Ir1 Nb2 Pd1 Si2 (Pmc21)
functional: vdW-DF3-opt1
remark: doubtful: it includes the strain energy of another functional's geometry
formation energy from the elements: -0.76 eV atom⁻¹

ordered HfSe1.5Te0.5 (P3m1), neutral tellurium-on-selenium antisite defect (site 6 of 6), calculated in a cell of 36 atoms
functional: r²SCAN+D3(BJ)
electronic density of states near the Fermi level (within about 0.4 eV): 0.172 states/eV per atom